Calculated properties

Task: estimate the RPBE//r2SCAN+rVV10 result for the reaction N-SiMe(NMe2)2* + NH3 → N-SiMe(NH2)(NMe2)* + HNMe2 (co-reactant's ligand exchange; following N-H* + SiMe(NMe2)3 → N-SiMe(NMe2)2* + HNMe2; the grafted Si is bonded to one NH of the surface) on β-Si₃N₄(0001) terminated with 6.0 NH₂ and 6.0 NH groups per nm² (computational cell spanning 1.50 nm^2) (remark: not checked against measurements).
Answer: energy change on reactant adsorption (adsorbed minus separated) -0.03 eV, energy of the separated products relative to the separated reactants -0.44 eV, ΔE_rxn from separated reactants to products still adsorbed on the surface -0.35 eV and energy of desorption of the volatile reaction product -0.09 eV

Q: What does r2SCAN+rVV10 give for the reaction Ge-Ge + H2S → Ge-SH + H-Ge of one molecule with one Ge-Ge bond in GeSe in the amorphous state (on average for 3 bonds taken as representative) (remark: this method missed its lab check on reaction energies; a learned potential made the glass; many such bonds gave no path; at some sites the attacked bond doesn't fully break; at some sites it includes a lasting rearrangement of the glass)?
A: The reaction energy ΔE referenced to the isolated molecule and the bare glass, negative if favorable is 0.79 eV.

Task: estimate the GGA-PBEsol result for the band of the C-C stretch of CH3 bonded to C (mixed with the N-C stretch of CH3 bonded to N; N-C stretch of CH2 bonded to C and N; the higher in wavenumber of 2 such; one mode per cell) at the reacting site after the step O-H* + (O)2Hf(NEtMe)2* → (O)3Hf(NEtMe)* + HNEtMe (earlier: Hf(NEtMe)4 binds at O-H and loses NEtMe as HNEtMe, then the grafted group loses NEtMe as HNEtMe to another O-H) on a-SiO₂ terminated by OH at an areal density of 4.1 nm⁻² (slab model with a cell area of 1.5 nm²) (remark: such values missed their lab check in r2SCAN+rVV10; one small patch, and a learned potential made the glass; the product may have lower forms).
Answer: ν̃_harm 998 1/cm

Q: What does r2SCAN on r2SCAN+rVV10 geometries give for an F atom (bonded to 3 Mo of the surface; one of 2 alike) of reacted ClF3 (split into Cl (on Mo) and 3 × F (on Mo)) on Mo(110) surface with a 1/2 ML (2×1) oxygen overlayer in threefold sites (adsorption density 0.89 nm⁻²) (remark: other products may be lower)?
A: The ground-state q_Bader(F) is -0.71 e, the final-state partial charge on F from Bader analysis, including the charge of the core hole is -0.06 e, the increase in the adsorbate's Bader electron population with the core hole (an overestimate of the charge transfer) is 0.40 and the max–min spread in initial-state F 1s chemical shifts among like atoms is 0.26 eV.

Q: What does optB88-vdW//rev-vdW-DF2 give for the formation of surface-bound Al(N(CH₃)₂)F and N(CH₃)₂ species from adsorbed Al(N(CH₃)₂)2F on the (110) face of RuAl terminated by aluminum and ruthenium (remark: this method puts whole depositions too far uphill)?
A: The reaction energy with each species adsorbed separately is 0.44 eV.

Task: estimate the RPBE//rev-vdW-DF2 result for RuCl₂(CO)₃ adsorbed on Ru(0001) with an Cl precoverage of 3.9 nm⁻² (periodic surface cell of 1.02 square nanometres) (remark: the same calculation in rev-vdW-DF2 missed its lab check on clean surfaces; the layer rearranges into a higher form than its reference, and a lower one may exist; an adsorbed state may be short-lived; it may split as it lands).
Answer: change in adsorption energy relative to the clean surface (positive = weaker binding) 1.07 eV

Q: What does PBEsol on r2SCAN geometries give for W migration by the vacancy mechanism in ZrC (space group Fm-3m) (on Zr's site, paired with a vacancy of Zr, rich limits set by the pure elements or spontaneous vacancies, ignoring other compounds) (remark: the same calculation in r2SCAN missed its lab check; a lower path may be missing; diffusion in real samples may be far faster)?
A: The diffusion activation energy at the equilibrium vacancy concentration under Zr-rich conditions is 12.87 eV and the diffusion activation energy at the equilibrium vacancy concentration under C-rich conditions is 11.90 eV.

Q: What does DD-PBE0 on HSE06 geometries give for the Zr-Ti pair (Zr(Al)–Ti(Al)) in w-aluminium nitride (charge -1, spin 1/2, about Cs symmetry, nucleus: Zr with 5 N at 2.09 to 2.59 Å, part of the defect and with the most spin) (remark: hardly checked against measurements for such a metal; the ground state is unsure; much of the isotropic part may be the PAW potential's error; the isotropic part is numerically unsure by about 3 MHz; the orbital term is left out, and may be large; the isotropic part lacks core polarization)?
A: The ⁹¹Zr Fermi contact term A_iso is 39.3 MHz.

Q: What does r2SCAN meta-GGA give for a Ga atom (bonded to 4 O; 3.80 Å from the defect) at interstitial H (charge +1; as a hydroxyl; nearest metals Zn at 2.3 Å, Ga at 2.4 Å, Zn at 2.8 Å, Ga at 3.0 Å and Ga at 3.1 Å) in amorphous gallium zinc oxide with an atomic Ga:Zn ratio of 2:1 (remark: not checked against measurements; a learned potential made the glass; without the cell's charged background, about 0.2 eV higher per unit of positive charge; with the core hole its sign may differ)?
A: The Ga 1s XPS binding energy shift (initial-state approximation) referenced to the mean of all Ga sites in the defect-free film is 0.79 eV and the initial-state ΔBE(Ga 1s) vs. the same atom without the defect is 0.04 eV.

Q: What does PBEsol on r2SCAN+rVV10 geometries give for La impurity replacing Hf at the 180° DW on (010) in the polar o-phase (Pca2_1) of HfO₂ (with the tetragonal pattern reversed and the polar layers in register, which is locally Pbca, at +1% biaxial strain across the polar axis, charge -1, defect at (0, 0, 0) of the non-polar parent's cell, one defect per 53 Å² of wall, wall moving with oxygen crossing the cation plane) (remark: not checked against measurements)?
A: The clean-wall barrier for an equal wall area is 0.836 eV.

Q: What does r2SCAN meta-GGA give for In_Si at the Si core of the vacancy-type Frank partial dislocation in carborundum (space group P6₃mc) (4H polytype, b = 1/4[0001], line direction ⟨11-20⟩, fault plane (0001), lowest-energy core found, one defect every 12.3 Å along the line)?
A: The d_NN(In) at the dislocation core, q = 0 is 2.16 angstrom, the Loewdin partial charge of the indium atom at the dislocation core, for overall defect charge 0 is 0.68 e, the core-centre distance of the minimum-energy site, charge 0 is 2.1 angstrom and the ΔV/V (Voronoi) of its most favorable site in the clean core (q = 0) is 13.7 %.

Q: What does rev-vdW-DF2 give for an ordered monolayer of the phosphonic acid C11H26NO3P (R-PO(OH)2 → RPO3H* + ½ H2, R = 11-aminoundecyl) on clean NiAl(110) surface (surface density 3.46 molecules per nm², 2 in each cell) (remark: not checked against measurements)?
A: The grafting energy per molecule from the vapour onto the ungrafted surface (favourable when negative) is -3.17 eV, the grafting energy per unit area from the vapour onto the ungrafted surface (negative = favourable) is -11.0 eV/nm² and the work function of the bare surface is 4.92 eV.

Q: What does PBEsol ΔSCF on r2SCAN+rVV10 geometries give for a surface Ti atom (bonded to 10 Ti, and to 2 C, 2 O and Mo of the adsorbate; 0.1 Å below the adsorbate-free surface's top heavy atom) beside reacted Mo(CO)6 (split into C4MoO4 (on Ti), C (on Ti), O (on Ti) and CO (on Ti)) on clean (0001) surface of titanium (adsorption density 0.84 nm⁻²) (remark: its lab check passed, but had no case like this; other products may be lower)?
A: The binding energy of the Ti 2p3/2 photoemission line (zero at the Fermi level, calibrated using one measured line) is 453.84 eV and the Ti 2p3/2 BE shift from the substrate signal is 0.10 eV.

Q: What does r2SCAN+rVV10 give for a free-standing (111) film of 5 cation layers cut from non-polar orthorhombic (Pbcn) ZrO2 (indexed on a 5.0 × 5.6 × 5.2 Å cell, with 1 HF taken up on each face per 48 Å² cell) (remark: not checked against measurements; the Pbcn crystal isn't quite a minimum; it may have no barrier to the lower form; sensitive to the arrangement of H; only metastable)?
A: The mean M–(μ_4-O) bond distance on the face with the higher vacuum energy level is 2.24 angstrom, the average Bader charge of O bonded to 4 cations at the surface with the higher vacuum level is -1.35 e, the mean bond length of OH with 2 nearest-neighbour cations at the face of higher vacuum energy is 2.19 angstrom and the mean QTAIM charge of OH bonded to 2 cations at the surface with the higher vacuum energy level is -0.69 e.

Task: estimate the PBEsol on r2SCAN geometries result for Ca diffusion by exchange with a vacancy in AlSc (space group Pm3̄m) (initial configuration Ca on Al site plus V(Al), ground-state pair has Ca shifted to the Sc site) (remark: not checked against measurements; the whole cell distorts, so it may depend on the cell's size; an upper bound; activation energies built on it missed their lab check).
Answer: migration energy for three-dimensional diffusion 2.93 eV and maximum saddle-point energy of the dopant-moving jumps, with the lowest dopant–vacancy pair as zero 0.64 eV

Task: estimate the DD-PBE0 on HSE06 geometries result for Cd on Ga's site next to Zn on Ga's site in zinc-blende GaP (space group F-43m) (charge -1, spin 1/2, about Cs symmetry, nucleus: P with 3 Ga at 2.34 to 2.36 Å and 1 Zn at 2.39 Å, 3.69 Å from the atom with the most spin).
Answer: spin density integrated over the atom's Voronoi cell 0.108 electrons